Simulation summary

## LT-TiPtGe, Li incorporated on the Pt sublattice, 1 in 8
PBEsol results
remark: doubtful: the moment doesn't fit the electron count, so bands are partly filled on this k-mesh
calculated width of the largest electronic gap close to E_F: 0.733 eV
calculated ε(lowest unoccupied) − ε(highest occupied): 0.000 eV

## Ba3Ti2MnO9 (space group P-3m1), neutral Mn-on-Ti antisite, 45-atom cell
r2SCAN0 results
remark: doubtful: the cells may differ in a second way, such as a distortion that only some of them made, so their differences needn't come from the stated change
calculated width of the largest electronic gap close to E_F: 3.311 eV
calculated ε(lowest unoccupied) − ε(highest occupied): 3.311 eV

## Y2Sc3In3N8 (space group C2/m), P incorporated on the N sublattice (site 3 of 5), 1 in 16
HSE06 results
calculated width of the largest electronic gap close to E_F: 1.776 eV
calculated ε(lowest unoccupied) − ε(highest occupied): 1.776 eV

## NaGaBr4 (space group Pnma), S substituting for Br (site 1 of 3), 1 in 16
HSE06 results
calculated width of the largest electronic gap close to E_F: 2.277 eV
calculated ε(lowest unoccupied) − ε(highest occupied): 2.063 eV
net μ_spin per cell: 1 μB
largest single-site spin moment (m_max): 0.604 μB

## BaLa2RuO6 (space group R-3), neutral Ba-on-La antisite, 40-atom cell
HISS results
remark: doubtful
calculated width of the largest electronic gap close to E_F: 2.299 eV

## InGa2Al2P5 (space group I-4m2), neutral Cu interstitial, 30-atom cell
PBEsol results
calculated width of the largest electronic gap close to E_F: 1.031 eV
calculated ε(lowest unoccupied) − ε(highest occupied): 0.000 eV

## Zr6S3Se8Cl, nanosheet, far pair
r2SCAN results
calculated width of the largest electronic gap close to E_F: 1.015 eV
calculated ε(lowest unoccupied) − ε(highest occupied): 0.000 eV

## KVS2O8 (space group C2/m), neutral O vacancy (site 3 of 3), 36-atom cell
r2SCAN results
calculated width of the largest electronic gap close to E_F: 0.996 eV
calculated ε(lowest unoccupied) − ε(highest occupied): 0.710 eV